{"formula": "BiAuS", "sg": "No. 1", "xc": "PET-OMat-S (machine-learned potential)", "remark": "without LO-TO splitting", "highest zone-center phonon [cm-1]": 351}